DFT results

Compound; Functional; Remark; Result
Cmcm ZrSi2(010) on a F-43m CdSe(110) substrate; r²SCAN+rVV10 with HSE06 band edges; this method failed a lab check: a barrier's change between two metals on one substrate; "ΦBn -0.15 eV; ΦBp 1.54 eV"
CoAl(110)/LiYF4(112) (scheelite structure); r²SCAN+rVV10 with HSE06 band edges; -; ΦBn 3.79 eV